Within DD-r2SCAN, Ge on Si's site next to S on Si's site in diamond cubic Si (Fd-3m) (net spin 0 μB at charge +2 and 1 μB at charge +1) (remark: such values missed their lab check) is found to have a lattice relaxation energy in charge state +2, starting from the relaxed structure of charge state +1 of 0.17 eV, a dimensionless Huang–Rhys coupling constant S for the defect relaxing in charge state +2 from its charge +1 geometry of 8.3, an accepting-mode phonon energy ħΩ for charge state +2, along the +2/+1 configuration coordinate of 20 meV, a lattice relaxation energy in charge state +1, starting from the relaxed structure of charge state +2 of 0.09 eV, a dimensionless Huang–Rhys coupling constant S for the defect relaxing in charge state +1 from its charge +2 geometry of 5.0 and an accepting-mode phonon energy ħΩ for charge state +1, along the +2/+1 configuration coordinate of 17 meV. Ga diffusion via vacancies in niobium carbide (Fm-3m) (replacing carbon, with a carbon-site vacancy as its partner) was studied in r2SCAN (remark: this method missed its lab check), where its diffusion activation energy at constant vacancy concentration equals 2.72 eV. the breaking of the germanium–silicon bond of GeH(OH)$_2$-SiH$_3$, a cluster mimicking SiGe, by the F⁻ anion with the NH$_4$⁺ cation in water (3 extra explicit H2O, [preassociated etchant] = 1 M, associative mechanism) was studied in PBE0-D3(BJ)/SMD//B3LYP-D4 (remark: this method missed its lab check), where its Gibbs free energy of association of the separated reactants into the reactant complex at 25 °C equals 11.2 kJ/mol, its ΔG‡(TS1) vs. separated reactants (Ge–F formation, 25 °C) equals 40.0 kJ/mol, its relative Gibbs energy of intermediate 1 (adduct, 25 °C, separated reactants = 0) equals 29.6 kJ/mol, its ΔG‡(TS2) with respect to the separated reactants for Ge–Si bond scission at 25 °C equals 135.1 kJ/mol, its ΔG(IM2) relative to isolated reactants (bond cleaved, new group on central atom, T = 25 °C) equals 120.0 kJ/mol and its free energy of the H-transfer transition state TS3 relative to the isolated reactants at 25 °C equals 122.5 kJ/mol. Within DD-r2SCAN, La on Zr's site next to N on O's site in ZrSiO4 (I41/amd) (in its lowest form at each charge) (remark: the pair may not be bound; the supercell may bias an open shell's anisotropy; not checked against measurements) is found to have a dΔE_f/dε for (001) in-plane biaxial strain (positive in tension), q = -1, ε$_F$ = 0 at the VBM of -386 meV/%, a lowest slope of formation energy vs. tensile strain among defect orientations, uniaxial stress along [100], charge -1, Fermi level at the valence band maximum of -201 meV/% and a maximum strain derivative of the defect formation energy over orientations, uniaxial tension along [100], charge state -1, Fermi level at the VBM of -166 meV/%. A Ga atom (neighbours O at 1.83, 1.90 and 1.95 Å; H at 1.54 Å; nearest metal Ga at 2.71 Å; 1.54 Å from the defect) at interstitial H (charge -1; as H on metal; nearest metals Ga at 1.5 Å, Ga at 2.7 Å, Ga at 2.8 Å, Ga at 3.2 Å and Zn at 3.3 Å) in amorphous InGaZnO$_4$ with a low mass density of 5.53 g cm⁻³ was studied in HSE06 ΔSCF on r2SCAN geometries (remark: not checked against measurements; a learned potential made the glass; usually not the lowest form at this charge; includes a lasting rearrangement of the glass; without the cell's charged background, about 0.2 eV higher per unit of positive charge), where its XPS chemical shift ΔE$_b$ of the Ga 2p level relative to its mean in the defect-free film equals 0.08 eV. Within optB88-vdW//rev-vdW-DF2, the reaction MoO(acac)2(OH)* + H* → MoO(acac)2* + H2O* on Mo(111) (acac: acetylacetonate) (remark: this method puts whole depositions too far uphill; close to its periodic image, so may depend on the cell's size) is found to have a reaction energy with each species adsorbed separately of 1.17 eV. The recoil ejection of Al(NH2) from the surface of AlN(10-10) fully terminated with NH$_2$ on the top Al atoms and H on the top N atoms, one per atom (individual trajectory after a 17.25 eV surface-normal kick toward the vacuum on Al(NH$_2$) as a whole, linked to the slab by 3 Al–N bonds, its Al located 2.49 Å below the uppermost atom, 0.93 nm² cell at 0 K) was studied in r2SCAN molecular dynamics, where its potential energy change at 62.3 fs equals 11.51 eV, its potential energy change at 78.66 fs equals 12.84 eV and its potential energy change at 94.94 fs equals 11.83 eV. Cl on S's site next to N on S's site in 2H-MoS2 (P63/mmc) (2H polytype, at the measured lattice, charge 0) was studied in r2SCAN, where its avg. Bader charge (3 Mo sites, 1.8 Å from defect center) equals 1.42 e, its avg. Bader charge (5 S sites, 3.4 Å from defect center) equals -0.64 e, its avg. Bader charge (6 S sites, 3.7 Å from defect center) equals -0.62 e and its avg. Bader charge (5 Mo sites, 4.9 Å from defect center) equals 1.25 e. rocksalt BaO with 4 Ba replaced by Ca in a supercell of 16 formula units (single-domain crystal at 0 K modeled by one zero-stress SQS, strain held fixed, space group P1, pseudocubic lattice constants a ≤ b ≤ c) was studied in r2SCAN+rVV10 with PBEsol's Born charges and ε∞ (remark: this method missed its lab check; the cell is polar, so this may be a frozen ferroelectric's response), where its ⟨ε$_s$⟩ equals 47.1, its a-axis static dielectric constant equals 55.0, its total (electronic + ionic) dielectric constant along b equals 51.1 and its static dielectric tensor component ε$_{cc}$ equals 35.1. Within LC-ωPBE-D3(BJ)/SMD//B3LYP-D4, F⁻ attack on Si(SiH$_3$)$_3$–H (molecular model of silicon) in water with rupture of the Si–H bond (no explicit water beyond the model, etchant concentration 1 mol·L⁻¹, associative mechanism) (remark: this method missed its lab check; with so few waters the separated reactants lie too high, so the etchant seems too reactive) is found to have a Gibbs free energy of association of the separated reactants into the reactant complex at 25 °C of 7.9 kJ/mol, a free energy ΔG of the reaction intermediate referenced to infinitely separated reactants (adduct, 25 °C) of -9.2 kJ/mol and a Gibbs free energy of the product complex relative to the separated reactants at 25 °C of 85.1 kJ/mol. the reaction Al(acac)I* → AlI* + acac* on Al/Cu-terminated η2-CuAl(001) (axes b < c < a) (acac: acetylacetonate) was studied in harmonic transition-state theory on RPBE//rev-vdW-DF2, where its log₁₀ of the forward rate constant k$_f$ (s⁻¹) at 200 °C equals 2.8, its log₁₀ of the forward rate constant k$_f$ (s⁻¹) at 300 °C equals 5.0, its log₁₀ of the forward rate constant k$_f$ (s⁻¹) at 400 °C equals 6.5 and its log10 k$_b$ (s⁻¹ per site, unit coverages) at 300 °C equals 8.0. Within r2SCAN+rVV10, monolayer AlGaSeTe$_2$ in the α-In$_2$Se$_3$ structure (bottom to top: Te-Al-Se-Ga-Te) (reversed state with the fourfold cation uppermost, in-plane lattice held at the polar value, polar state having the fourfold cation beneath) (remark: not checked against measurements; the polar form is unstable) is found to have an energy of the valence band top at the Gamma point measured from the vacuum level above of -4.494 eV and a CBM at M vs. vacuum (top surface) of -3.459 eV. Be on Sc's site in cubic Sc2O3 (Ia-3) (on the 24d site with 6 O neighbours at a mean 2.12 Å) was studied in r2SCAN with HSE06 band edges + a polaron self-interaction correction (remark: a charge may not be stable; the host's gap may be too narrow; the carriers probably lie mostly on the host's atoms; this method missed its lab check), where its (0/-) thermodynamic transition level above the valence band edge equals 1.46 eV and its (0/-) thermodynamic transition level below the conduction band edge equals 4.24 eV. Within transition-state theory on ωB97M-V//r2SCAN+rVV10, the reaction CH3* + H* → CH4(g) (recombinative desorption) at two bonded surface atoms (In-CH3 and N-H) on otherwise clean GaN(10-10) surface (in-plane supercell area 1.32 nm²) (remark: r2SCAN+rVV10 missed its lab check on barriers) is found to have a log10 of the rate constant in s⁻¹ at 700 °C of -1.4, a log10 of the rate constant in s⁻¹ at 900 °C of 1.0 and a log10 of the rate constant in s⁻¹ at 1100 °C of 2.8. Within ωB97M-V//r2SCAN+rVV10, the etch step (*Ge)3GeF + H2O(g) + H2O(g) → (*Ge)3Ge(OH) + HF(g) + H2O(g) (H2O replacing F, with a second H2O as the proton's relay) on Ge(111) with one F on each top Ge atom (1.25 nm² slab cell) (remark: not checked against measurements) is found to have a total co-adsorption energy of the two molecules in the initial state, negative for binding of -1.06 eV, a reaction energy at infinite separation of both reactants and products of 0.12 eV, a reaction energy with products still adsorbed, relative to the separated reactants of -1.07 eV and a combined desorption energy of the two gas-phase products of 1.19 eV. Within r2SCAN+rVV10, a free-standing (-111) slab of monoclinic (P21/c) HfO$_2$ with 6 cation layers (with 2 H2O taken up on each face, doped with 2 N for O and 1 O vacancy per 44 Å² cell, dopants in the outermost cation layer) (remark: not checked against measurements; sensitive to the arrangement of H) is found to have a Δ(E$_{vac}$,near − E$_{vac}$,far) on doping (faces near to and far from the dopants) of -0.78 eV. Within LAK on r2SCAN geometries, an In atom (bonded to 6 O; 3.85 Å from the defect) at interstitial H (charge -1; as a hydroxyl; nearest metals Zn at 2.4 Å, Zn at 2.4 Å, Zn at 2.6 Å, Zn at 2.8 Å and In at 2.9 Å) in non-crystalline In-Zn oxide of metal composition In:Zn = 1:5 (remark: such values missed their lab check, which had only other elements; a learned potential made the glass; it may ionize in a larger cell; metals trap two of the electrons, and in HSE06 such forms are almost never as stable as charge +1) is found to have a C_Q (e²qQ/h) of ¹¹⁵In of 134 MHz. wurtzite ZnO with Na on 8.33% of the cation sites and B on 8.33% of the cation sites (stress-free, one quasi-random Zn40Na4B4O48 cell) was studied in HSE06 (remark: not checked against measurements), where its piezoelectrically stiffened longitudinal sound velocity along the c axis equals 6.14 km/s. Within RPBE//rev-vdW-DF2, CH$_2$C(C)C(C)CH$_2$(a) → 2 CH$_2$CC(a) over the Al/Ru-terminated RuAl(110) facet is found to have a reaction barrier measured from the adsorbed reactant of 0.95 eV. Within ωB97X-D3(BJ), gaseous RhH(acac)Br (acac: acetylacetonate) is found to have a dipole moment of 7.01 D. Within ωB97X-D3(BJ) (ωB97X-V for some structures), the gas-phase protolysis Ru(Me-amd)2(CO)2 + HI → Ru(Me-amd)I(CO)2 + HMe-amd (HMe-amd: N,N'-dimethylacetamidine, Me-amd: N,N'-dimethylacetamidinate) is found to have a ΔS$_r$(T = 298 K, P = 1 bar) of 48.6 J/(mol K) and a zero-point energy correction to the reaction enthalpy of 14.3 kJ/mol. Within HSE06, interstitial O near the interfaces of the Si(001)/SiO$_2$/Hf$_{0.5}$Zr$_{0.5}$O$_2$ stack (0.2 Å into the amorphous SiO2 from interface 3, the second interface of SiO2 with Hf0.5Zr0.5O2, bonded to 1 Hf + 2 Si at charge -2) (remark: one site in one model) is found to have a total spin moment in charge state -2 of 0.00 μ_B, a d$_{min}$ of the O atom (bond to Si, q = -2) of 1.656 Å and an intrinsic atomic orbital charge, O atom, q = -2 of -0.92 e. Within rev-vdW-DF2, RuO(EtCp) adsorbed on Ru(10-15) precovered with 11.8 O per nm² (slab cell with a surface area of 1.35 nm²) (remark: the layer rearranges into a higher form than its reference, and a lower one may exist; the search may have missed a lower arrangement of the layer) is found to have a shortest Ru-Ru bond length at the adsorbate/surface interface of 2.82 Å, a d$_{min}$(O–Ru), adsorbate O to surface Ru of 1.97 Å, a longest C–C bond in the adsorbed species of 1.54 Å, a longest Ru-C bond length in the adsorbate of 2.32 Å and an intramolecular Ru–O bond length of the adsorbed species of 1.94 Å. NH$_3$-facilitated water attack on cluster-modeled SiGe (Ge(SiH$_3$)$_3$-SiH$_3$) with Ge-Si bond rupture in an aqueous medium (3 additional explicit H₂O, etchant at 1 mol L⁻¹, alternative pathway (direct, no adduct) rather than the lowest found) was studied in ωB97M-V/SMD//B3LYP-D4 (remark: this method missed its lab check; ωB97M-V's barriers for Ge and SiGe are far above those from measured etch rates), where its Gibbs free energy of activation ΔG‡ at 25 °C for the greatest climb from the reactants or any previously reached minimum equals 187.8 kJ/mol.